| Crystal | Case | Functional | Remark | Result |
|---|---|---|---|---|
| α-cristobalite SiO2(101) with 4.9 Q³ silanols/nm² | C atom (in C2H6GaO3; bonded to 3 H and O) of the adsorbed product of the step O-GaMe2* + O3 → O-GaMe(OOOMe)* (earlier: GaMe3 binds at O-H and loses Me as CH4), 0.61 nm⁻² coverage | HSE06 ΔSCF on r2SCAN+rVV10 geometries | not checked against measurements; the product may have lower forms | C 1s core-electron binding energy shift (ΔCEBE) from C attached to 3 H and one Ga in gaseous Me3Ga 1.98 eV |
| am-InGaZnO4 with a surface OH concentration of 6.9 per nm² | C atom (in C3H7AlO; bonded to 3 H and C; one of 2 alike) of the adsorbed product of the step O-H* + O-AlMe(OiPr)* → (O)2Al(OiPr)* + CH4 (earlier: AlMe2(OiPr) monomer binds at O-H and loses Me as CH4), 0.86 nm⁻² coverage | PBEsol ΔSCF on r2SCAN+rVV10 geometries | not checked against measurements; one small patch, and a learned potential made the glass; the surface is metastable, as it has a lower form; the product may have lower forms | C 1s core-level shift (CLS) referenced to the C atom with 3 H and one C as neighbors in an isolated AlMe2(OiPr) molecule -0.69 eV |
| clean RuAl(110) slab | C atom (bonded to O and 2 C, and to Ru of the surface; one of 2 alike) of intact adsorbed hexafluoroacetylacetone (enol), 1.00 nm⁻² coverage | PBEsol ΔSCF on r2SCAN+rVV10 geometries | not checked against measurements | core-level C 1s binding-energy shift (relative to C bonded to O and 2 C in gaseous Hhfac, a mean over 2 such atoms, after adding the adsorbate-free surface's work function) -3.62 eV |
| Si(100)-(2×1) slab with one OH at the same end of every dimer in a row and one H at the opposite end | C atom (in a molecule with no bond to the surface; bonded to 3 H and S) of intact adsorbed MeSO3H, 0.85 nm⁻² coverage | HSE06 ΔSCF on r2SCAN+rVV10 geometries | not checked against measurements; the surface is metastable, as it has a lower form; at best metastable, as a reacted form is lower | ΔBE(C 1s) vs. C bonded to 3 H and S in CH3SO3H(g) -1.09 eV |